Ba$_3$FeMoTcO$_9$ in P4mm
functional: r2SCAN meta-GGA
calculated band gap E$_g$: 0.00 eV

ScHf$_4$NbTc$_2$O in P4/mmm
functional: r2SCAN meta-GGA
calculated band gap E$_g$: 0.00 eV

SiB$_2$O$_5$ in C2
functional: r2SCAN meta-GGA
calculated band gap E$_g$: 7.14 eV

Y$_2$Zr$_3$N$_6$ in C2/m
functional: HSE06 hybrid DFT
calculated band gap E$_g$: 1.50 eV

Zn$_3$ZrTi$_2$N$_6$ in P31m
functional: r2SCANh
calculated band gap E$_g$: 2.40 eV

calcium ferrite-type NaScTiO$_4$
functional: r2SCAN meta-GGA
calculated band gap E$_g$: 3.04 eV

MoO$_3$ in P6$_3$/m
functional: r2SCAN+U
calculated band gap E$_g$: 3.29 eV
lab value: MoO3 (α): band gap = 3.0 eV (approximate, reported values vary from 2.7 to 3.2 eV)

Hg4MoO5 in P2/c
functional: r2SCAN+rVV10
calculated band gap E$_g$: 1.42 eV

La$_4$O$_4$Se$_2$S in Amm2
functional: HSE06 hybrid DFT
calculated band gap E$_g$: 2.53 eV

SrY$_3$Te$_4$ in Pm$\bar{3}$m
functional: r2SCAN+rVV10
calculated band gap E$_g$: 0.00 eV

ScV$_4$C$_4$H in I4/m
functional: r2SCAN meta-GGA
calculated band gap E$_g$: 0.00 eV

Ca2GeO4 in Pnma
functional: HSE06 hybrid DFT
calculated band gap E$_g$: 5.46 eV

BeSnP$_2$ in I$\bar{4}$2d
functional: HSE06 hybrid DFT
calculated band gap E$_g$: 1.64 eV

Ca2(O2)Cl2 in P-3m1
functional: HSE06 hybrid DFT
calculated band gap E$_g$: 5.55 eV

(S$_{12}$)(CO$_2$) in R$\bar{3}$m
functional: HSE06+D3
calculated band gap E$_g$: 3.48 eV

CdTiSiO$_5$ in C2/c
functional: HSE06+D3
calculated band gap E$_g$: 4.30 eV

KLaAlNbO6 in F-43m
functional: DD-r2SCANH with spin-orbit coupling
calculated band gap E$_g$: 5.09 eV

RbAsOF$_2$ in P2$_1$2$_1$2$_1$
functional: HSE06 hybrid DFT
calculated band gap E$_g$: 5.23 eV

NbMo2C2 in Cmcm
functional: DFT (PBEsol)
calculated band gap E$_g$: 0.00 eV

Sr$_5$Ge$_2$N$_6$ in C2/c
functional: HSE06 hybrid DFT
calculated band gap E$_g$: 2.52 eV

ThRhPd$_2$ in Pmma, no spin
functional: r2SCAN+rVV10
calculated band gap E$_g$: 0.00 eV

Ca$_5$Ti$_4$O$_{13}$ in Cmc2$_1$
functional: DD-r2SCANH
calculated band gap E$_g$: 4.54 eV

Mg$_2$HgZnTe$_4$ in I$\bar{4}$
functional: HSE06 hybrid DFT
calculated band gap E$_g$: 2.12 eV

KLiZn$_2$As$_2$ in P$\bar{3}$m1
functional: HSE06 hybrid DFT
calculated band gap E$_g$: 1.19 eV

YAlF$_6$ in R$\bar{3}$
functional: DD-RSH-CAM with spin-orbit coupling
calculated band gap E$_g$: 14.58 eV

KHg2 in Imma
functional: DFT (PBEsol)
calculated band gap E$_g$: 0.00 eV
lab value: band gap = 0 eV (a metal, no gap)

SrBi$_2$O$_6$ in P$\bar{3}$1m
functional: r2SCANh
calculated band gap E$_g$: 2.67 eV
lab value: optical gap = 1.93 eV (diffuse reflectance)

body-centered orthorhombic BeH$_2$
functional: HSE06 hybrid DFT
calculated band gap E$_g$: 6.67 eV

RbAu$_3$Ga$_4$S$_8$ in Pbam
functional: r2SCANh
calculated band gap E$_g$: 2.88 eV

NaCa3Y4Ir16 in P-43m
functional: r2SCAN meta-GGA
calculated band gap E$_g$: 0.00 eV

Zr$_2$O in I4$_1$/amd
functional: r2SCAN meta-GGA
calculated band gap E$_g$: 0.00 eV

Ba3SrGa3Al3O12Te in R3
functional: r2SCAN meta-GGA
calculated band gap E$_g$: 2.76 eV